Calculated properties

| compound | system | functional | remark | areal density of contacts from the film's Sc to the electrode's V [per nm²] | shortest length of contacts from the film's Sc to the electrode's V [Å] | mean length of contacts from the film's Sc to the electrode's V [Å] |
|---|---|---|---|---|---|---|
| a shorted capacitor of wurtzite Al0.67Sc0.33N (0001) between N-ended VN(111) electrodes | 8 cation planes thick, ordered alloy with zigzag chains of the rarer cation, rock-salt VN strained to fit the film, abrupt single-domain model, at the interface that the polarization points away from | r2SCAN+rVV10 | not checked against measurements; an electrode reconstructed | 7.2 | 2.92 | 3.23 |
| shorted MIM capacitor with a wurtzite Al0.67Sc0.33N(0001) dielectric and V(001) electrodes | 8 cation planes thick, ordered alloy with zigzag chains of the rarer cation, bcc V strained to fit the film, single domain, at the interface that the polarization points toward | r2SCAN+rVV10 | not checked against measurements; the electrode is strained by up to 5.4%; an interface reacted | 15.7 | 2.73 | 3.16 |